Simulation summary

1. tetragonal Fe3Rh4Cu (space group P4/mmm), Mn-for-Cu substitution, 1/4 substitution: N12 DOS near EF (about ±0.4 eV) 1.018 states/eV per atom, spin polarization near the Fermi level -14.24 %, net spin magnetic moment per cell 54.91 μB, maximum atom-resolved spin moment 3.286 μB
2. monoclinic TiCu7Al5 (space group C2): HSE06 DOS near EF (about ±0.4 eV) 0.261 states/eV per atom
3. monoclinic Co2Cu3Al2 (space group C2/m): PBEsol DOS near EF (about ±0.4 eV) 0.710 states/eV per atom
4. Ca2Rh3NiGa4 (space group P-4m2), neutral Ga-on-Ca antisite, 30-atom cell: PBEsol DOS near EF (about ±0.4 eV) 0.424 states/eV per atom
5. tetragonal Sc2HfIr9 (space group P4/mmm), neutral O at an interstitial site, supercell of 24 atoms: GAM DOS near EF (about ±0.4 eV) 0.784 states/eV per atom
6. tetragonal Sc9ZrAl2 (space group P4/mmm), neutral Al-on-Sc antisite (site 3 of 4), supercell of 24 atoms: SCAN+rVV10 DOS near EF (about ±0.4 eV) 1.191 states/eV per atom
7. cubic NbO (space group Pm-3m), Rh-for-Nb substitution, 1/12 substitution: PBEsol DOS near EF (about ±0.4 eV) 0.432 states/eV per atom, spin polarization near the Fermi level -4.04 %, net spin magnetic moment per cell 1.006 μB, maximum atom-resolved spin moment 0.738 μB
8. rhombohedral Ag5PdAl9 (space group R3): r2SCAN+SOC DOS near EF (about ±0.4 eV) 0.248 states/eV per atom
9. monoclinic Au6AgIn2Sb (space group Cm), Pb-for-In substitution (10-fold site), 1/6 substitution: mBEEF DOS near EF (about ±0.4 eV) 0.297 states/eV per atom
10. rhombohedral Zr2GaN (space group R-3m): WC DOS near EF (about ±0.4 eV) 0.374 states/eV per atom
11. tetragonal TiPd2 (space group I4/mmm), W-for-Pd substitution, 1/18 substitution: HSE12 DOS near EF (about ±0.4 eV) 0.415 states/eV per atom
12. tetragonal BaMg2AuSi (space group I4mm): AM05 DOS near EF (about ±0.4 eV) 0.422 states/eV per atom
13. L12 TiCo3, Ca-for-Ti substitution, 1/8 substitution: PBEsol DOS near EF (about ±0.4 eV) 1.241 states/eV per atom, spin polarization near the Fermi level -53.29 %, net spin magnetic moment per cell 23.11 μB, maximum atom-resolved spin moment 1.124 μB
14. L12 PdCu3 (space group Pm-3m), Co substituting for Pd, 1 in 8: r2SCAN DOS near EF (about ±0.4 eV) 0.346 states/eV per atom, spin polarization near the Fermi level -9.64 %, maximum atom-resolved spin moment 1.924 μB
15. orthorhombic HfTi3Si4 (space group Pmc2_1), neutral Hf vacancy, supercell of 32 atoms: MGGAC DOS near EF (about ±0.4 eV) 0.447 states/eV per atom
16. Ba6Mg7 (space group R-3m), neutral Ba vacancy (14-fold site), 26-atom cell: N12 DOS near EF (about ±0.4 eV) 1.018 states/eV per atom